LAK gives BiCs2LaSe4 [P2/m] a hole mass (harmonic mean over directions) of 0.621 m_e.

r2SCAN gives Pb5S3Se2 [I4/mmm] a hole mass (harmonic mean over directions) of 0.152 m_e.

r2SCAN+D3(BJ) predicts that S3Se3TiZr2 [Cm] has a hole mass (harmonic mean over directions) of 0.268 m_e.

r2SCAN+rVV10 gives a nanosheet of Hf2PtS3Se3 [Cm] (1 ML) a hole mass (harmonic mean over directions) of 0.287 m_e.

SCAN gives AgCu2InSe4Ti [P-42m] a hole mass (harmonic mean over directions) of 1.133 m_e.

r2SCAN gives Cs2Rb2Ag3AuS2Se2 [P1] (remark: doubtful: two programs disagree under PBEsol) a hole mass (harmonic mean over directions) of 0.831 m_e.

PBEsol gives Na5Cl4Br [C2/m] (remark: doubtful) a hole mass (harmonic mean over directions) of 1.475 m_e.

r2SCAN+D3(BJ) predicts that a sheet of BiSbSe3 [Pmn21] (1 layer) (remark: doubtful) has a hole mass (harmonic mean over directions) of 0.589 m_e.

r2SCAN+D3(BJ) gives a nanosheet of C2CuF6O6S2 [P-1] (2-layer) a hole mass (harmonic mean over directions) of 2.668 m_e and a largest spin moment on one atom of 0.756 μB.

LDA gives a sheet of AlAsSiS [P3m1] (1 layer) a hole mass (harmonic mean over directions) of 0.170 m_e.

rVV10 gives Al5GaIn2S4Se2Te2 [Cm] a hole mass (harmonic mean over directions) of 0.298 m_e and an energy of mixing from In2Al5GaTe4S4 and In2Al5GaSe4S4 in the Cm structure of 0.022 meV/atom.

r2SCAN gives BeTe2Zn [P3m1] a hole mass (harmonic mean over directions) of 0.333 m_e.

HISS gives As3Cd2PSi2 [C2] a hole mass (harmonic mean over directions) of 0.227 m_e.

r2SCAN gives BaBiFS2 [P4/nmm] a hole mass (harmonic mean over directions) of 0.337 m_e.

r2SCAN predicts that Mg2Pb10SSe6Te5 [I4mm] has a hole mass (harmonic mean over directions) of 0.122 m_e.

PBEsol predicts that Ag3Cd2CuSi2Te8 [C2] (remark: doubtful: the gap is so narrow that the bands may be inverted) has a hole mass (harmonic mean over directions) of 0.107 m_e.

r2SCAN+D3(BJ) predicts that a nanosheet of Cl6Cu2Sn [R-3] (1 ML) has a hole mass (harmonic mean over directions) of 2.344 m_e.

r2SCAN+SOC gives Na2PtTe2 [Cmc21] a hole mass (harmonic mean over directions) of 0.788 m_e.

r2SCAN+rVV10 gives BiO4Se2Y3 [Amm2] a hole mass (harmonic mean over directions) of 0.676 m_e and an energy of mixing from Bi2O2Se and Y2O2Se in the I4/mmm structure of 3.018 meV/atom.

rSCAN predicts that CrRbSe2 [P-3m1] has a hole mass (harmonic mean over directions) of 0.703 m_e and a largest spin moment on one atom of 3.205 μB.

MS0 gives H2HfTe [R3m] a hole mass (harmonic mean over directions) of 0.267 m_e.

r2SCAN+rVV10 predicts that a sheet of Mn3PtS8 [R-3m] (1 layer) has a hole mass (harmonic mean over directions) of 0.745 m_e and a largest spin moment on one atom of 3.126 μB.

SCAN+rVV10 gives Pt3Sn2SeS9 [Cm] (remark: doubtful) a hole mass (harmonic mean over directions) of 1.036 m_e.

TM predicts that a nanosheet of GeS2Se2Sn [Cm] (2-layer) has a hole mass (harmonic mean over directions) of 0.497 m_e.